First-principles data

Q: What does HISS give for Bi2Si3O9 [P63/m]?
A: The theoretical largest gap near E_F is 6.056 eV and the theoretical HOMO-LUMO energy gap ΔE_HL is 6.056 eV.

Task: estimate the HSE06 result for the BiNa2Cs(110) surface [Fm-3m] (film 11.5 angstroms in thickness).
Answer: theoretical E_g (direct) 0.450 eV

Q: What does HSE06 give for the MgNaCsO2(001) surface [C2/c] (film 9.7 angstroms in thickness)?
A: The average nearest-neighbor distance is 2.211 Å, the extent of the slab's atomic coordinates along the surface normal is 8.952 Å and the shortest interatomic distance is 1.853 Å.

Q: What does r2SCAN+SOC give for the GaZnTiHf(100) surface [I-4m2] (film 8.2 angstroms in thickness)?
A: The workfunction is 4.05 eV.